rev-vdW-DF2 gives the surface reaction CoF* ⟶ Co* + F* on the Co/Si-terminated CoSi2(110) slab (remark: this method missed its lab check) a forward barrier Ea,fwd, referenced to the adsorbed reactant of 0.72 eV. r2SCAN+rVV10//rev-vdW-DF2 predicts that the elementary step *CH2C(CH2)NH → *CH2C(CH2)N + *H on the Ni/Si-terminated (010) facet of NiSi in the cell setting with b < a < c (remark: the same calculation in rev-vdW-DF2 missed its lab check) has a forward barrier Ea,fwd, referenced to the adsorbed reactant of 1.25 eV. r2SCAN+rVV10//rev-vdW-DF2 predicts that dissociation of adsorbed AlCl2 into AlCl* and Cl* on Al-terminated NiAl(100) (remark: the same calculation in rev-vdW-DF2 missed its lab check) has a forward barrier Ea,fwd, referenced to the adsorbed reactant of 0.20 eV. rev-vdW-DF2 predicts that the reaction AlH(CH3)2* → Al(CH3)2* + H* on Al-terminated Al3Ta(110) precovered with 17.2 Al per nm² (1.4 nm² cell) (remark: this method missed its lab check on clean surfaces' barriers) has a forward barrier Ea,fwd, referenced to the adsorbed reactant of 0.42 eV, a reverse Ea relative to isolated adsorbed products of 0.38 eV, a transition-state energy relative to the gas-phase reactant of -0.73 eV and an ETS(covered) − ETS(clean), both relative to the gas phase of 0.52 eV. rev-vdW-DF2 predicts that the reaction NiO(tmeda)* → Ni(tmeda)* + O* on Ni(111) (tmeda: tetramethylethylenediamine) (remark: this method missed its lab check; the saddle has no imaginary mode on a rigid slab) has a forward barrier Ea,fwd, referenced to the adsorbed reactant of 0.07 eV. optB88-vdW//rev-vdW-DF2 gives the reaction MoO2Cl2* → MoO2Cl* + Cl* on Si-terminated tetragonal MoSi2(112) precovered with 7.3 H per nm² (1.24 nm² cell) (remark: the same calculation in rev-vdW-DF2 missed its lab check on clean surfaces' barriers; the surface itself rearranges; the layer rearranges into a higher form than its reference, and a lower one may exist; an adsorbed state may be short-lived; it may split as it lands) a forward barrier Ea,fwd, referenced to the adsorbed reactant of 0.20 eV. RPBE//rev-vdW-DF2 predicts that the reaction H2O* → OH* + H* on Mo(321) precovered with 10.8 F per nm² (1.11 nm² cell) (remark: the barrier may be too high, as the path starts above the reactants' lowest state; the layer rearranges into a higher form than its reference, and a lower one may exist) has a forward barrier Ea,fwd, referenced to the adsorbed reactant of 0.92 eV, a reverse Ea relative to isolated adsorbed products of 1.40 eV and a transition-state energy relative to the gas-phase reactant of 0.95 eV. r2SCAN+rVV10//rev-vdW-DF2 predicts that the reaction SiFN(CH3)2* → N(CH3)2* + SiF* on Si/Ti-terminated C54-TiSi2(131) (axes a < b < c) (remark: the same calculation in rev-vdW-DF2 missed its lab check; the top lies below the separated reactants or products) has a forward barrier Ea,fwd, referenced to the adsorbed reactant of 0.45 eV.